| crystal | case | functional | remark | singlet–triplet electronic energy gap (E_S − E_T) [eV] |
|---|---|---|---|---|
| gaseous TaF(OH)⁻ | triplet, anion of: fluoro(hydroxo)tantalum | B2GP-PLYP-D3(BJ)//ωB97X-D3(BJ) | the singlet is spin-contaminated, so the true gap is probably about twice this; a ground state's spin is unsure | 0.20 |
| gaseous TaClBr3⁻ | triplet, anion of: tribromochlorotantalum | r2SCAN-D4//ωB97X-D3(BJ) | the singlet is spin-contaminated, so the true gap is probably about twice this | 0.31 |
| gaseous OsCp⁻ | triplet, anion of: (cyclopentadienyl)osmium | r2SCAN-D4//ωB97X-D3(BJ) | the singlet is spin-contaminated, so the true gap is probably about twice this; a ground state's spin is unsure | 0.07 |
| gaseous MoClBr3 | name: tribromochloromolybdenum | r2SCAN-D4//ωB97X-D3(BJ) | the singlet is spin-contaminated, so the true gap is probably about twice this | 0.40 |
| gaseous Mo(NtBu)Cl⁻ | triplet, anion of: (tert-butylimido)chloromolybdenum | r2SCAN-D4//ωB97X-D3(BJ) | the singlet is spin-contaminated, so the true gap is probably about twice this | 0.04 |
| gaseous Ta(NH2)2⁺ | triplet, cation of: diamidotantalum | PBE0-D3(BJ)//ωB97X-D3(BJ) | the singlet is spin-contaminated, so the true gap may differ much; a ground state's spin is unsure | 0.09 |
| gaseous Ru(PhEt) | name: (ethylbenzene)ruthenium | ωB97M-V//ωB97X-D3(BJ) | the singlet is spin-contaminated, so the true gap is probably about twice this | 0.31 |
| gaseous RhCp(SMe2) | name: (cyclopentadienyl)(dimethyl sulfide)rhodium | PBE0-D3(BJ)//ωB97X-D3(BJ) | a ground state's spin is unsure | 0.10 |